1. zinc-blende GaAs (space group F-43m), N on As's site next to a vacancy of As, charge +3, Cs symmetry: HSE06 at r²SCAN's lattice bond length N-Ga (the shortest at the defect, 64-site cell, one k-point) 1.960 Å